Simulation summary

[r²SCAN+rVV10 shifted to the HSE06 gap] Br8Ga2Ge (C2/m): absorption threshold for vertical transitions at α = 1 μm⁻¹ = 3.92 eV, calculated absorption onset relative to the band gap = 0.33 eV, absorption threshold for vertical transitions at α = 10 μm⁻¹ = 4.06 eV, direct absorption coefficient at 589 nm = 0.00 per μm, ideal solar cell efficiency for a 0.5 μm thick absorber with direct absorption only = 0.1 %
[r²SCAN shifted to the HSE06 gap] LiBaInO3 (P21/m): absorption threshold for vertical transitions at α = 1 μm⁻¹ = 4.49 eV, calculated absorption onset relative to the band gap = 0.22 eV, absorption threshold for vertical transitions at α = 10 μm⁻¹ = 5.27 eV, direct absorption coefficient at 589 nm = 0.00 per μm, ideal solar cell efficiency for a 0.5 μm thick absorber with direct absorption only = 0.0 %